Simulation summary

PBE run on SnZnPAs (R3m), neutral O interstitial defect, 28-atom supercell, elemental reference states finished: formation energy = -1.7 eV
MACE-MPA-0 (machine-learned potential) run on AlIn2Sc2N5 (C2/m), (100) face, 9.1-Å-thick slab finished: surface energy σ = 1.9 J m-2